Simulation summary

Compound & Space group & Case & Method & Remark & Result \\
\hline
Cr2SiO4 & Fddd & - & r2SCAN & - & largest atomic moment 2.88 μB; magnetisation 0.00 T; lead of parallel spins over the best other order -220 meV per magnetic atom \\
BiZr4Te3 & P-6m2 & (11-20) surface & r2SCAN+D4 & - & surface energy 1.1 J/m² \\
tetragonal DyZnAsO & P4/nmm & - & r2SCAN, without spin-orbit coupling, over all directions & - & electron effective mass 0.51 electron masses \\
rhombohedral Na$_{2}$SiTeO$_{6}$ & R3 & - & HSE06 & - & calculated least direct gap 5.40 eV; calculated band gap with spin-orbit coupling 5.26 eV \\
hexagonal ZrTiZnN & P6$_{3}$mc & - & r2SCAN & - & volume 15 Å³ per atom \\
cubic ordered Ba$_{0.5}$Sr$_{0.5}$Hf$_{0.5}$Zr$_{0.5}$O$_{3}$ & F$\bar{4}$3m & - & an optimally tuned hybrid (PBE-based, with a spin-orbit correction) & - & calculated excess of the least direct gap over the band gap, by the optimally tuned hybrid 0.00 eV \\
alpha-ZnMoO$_{4}$ & - & substitutional Sb on the Mo site & the study of a defect (r2SCAN, against HSE06's band edges, with one trapped carrier's self-interaction removed) & - & defect's formation energy in mid-gap, under the growth that favours it 2.18 eV \\
TiGe & Pnma & - & r2SCAN & - & mean energy of a set of vacancies 1.69 eV \\
Cs3PrSb2O6 & P-3m1 & - & r2SCAN & - & density 5.21 g/cm³; energy above competing phases -40 meV/atom \\
tetragonal VZnAl$_{2}$ & P4/mmm & - & r2SCAN & - & formation energy -0.2 eV per atom \\
Ti$_{2}$InC MAX phase & - & - & r2SCAN+rVV10 & - & formation energy -0.8 eV per atom \\
TlCrTe2 & P-3m1 & - & r2SCAN & - & density 7.30 g/cm³; energy above competing phases -17 meV/atom; cohesive energy 2.97 eV/atom; states at Fermi level 0.23 per eV per atom \\
hexagonal La$_{5}$Si$_{3}$ & P6$_{3}$/mcm & (0001) surface & r2SCAN & - & work function 2.1 eV \\
CdSiN2 & I-42d & (112) surface & r2SCAN+rVV10 & may be polar & surface energy 2.5 J/m² \\
hexagonal La$_{3}$CuGeS$_{7}$ & P6$_{3}$ & (10$\bar{1}$0) surface & r2SCAN & - & ionization energy 5.7 eV \\
SiAs4S8 & F-43m & (210) surface & r2SCAN+rVV10 & - & ionization energy 5.5 eV \\
cubic TlGa$_{15}$N$_{16}$ & Im$\bar{3}$m & - & r2SCANh & - & formation energy -0.1 eV per atom \\
CsNa3Li12Ge4O16 & I4/m & - & r2SCAN & - & magnetic moment 0.0 μB per atom \\
CaAlTaO5 & C2/c & - & HSE06 & - & calculated band gap 5.6 eV \\
CaYNi2Ge2 & P-3m1 & - & PBEsol & - & density 5.97 g/cm³; states at Fermi level 0.68 per eV per atom \\
cubic CaSnF$_{6}$ & Fm$\bar{3}$m & (100) surface & r2SCAN+rVV10 & - & semilocal ionisation energy 10.47 eV; semilocal electron affinity 3.83 eV \\
monoclinic Li$_{3}$GdI$_{3}$Br$_{3}$ & Cm & - & r2SCAN+rVV10 & - & density 4.48 g/cm³; energy above competing phases 29 meV/atom; cohesive energy 3.45 eV/atom \\
Zr5Si3B & P63/mcm & (11-20) surface & r2SCAN & - & surface energy 2.0 J/m² \\
rhombohedral Bi$_{2}$TeS$_{2}$ & R3m & - & r2SCAN+rVV10 & - & volume 29 Å³ per atom \\